1. methylated amorphous SiO2 (a model of SiOCH), with 2.8 Si-CH3 and 1.4 OH per nm², carrying the product of O-H* + Ru(PhEt)(Et-chd) → O-Ru(PhEt)(Et-chd·H)*, reaction Ru(PhEt)(Et-chd·H)* + H2 → RuH(PhEt)* + Et-chd·H2, supercell area 1.45 nm², p_gas = 10 Pa: transition-state theory on HSE06-D3(BJ)//r²SCAN+rVV10 (remark: not checked against measurements; a higher saddle may lie on the way; a lower path may exist; an unconfirmed saddle; its electronic state is in doubt; one patch of a glass that a learned potential made; the slab may have a lower form; with estimated vibrations) log10 of the rate constant of the reaction from the adsorbed state in s⁻¹ (250 °C) -3.1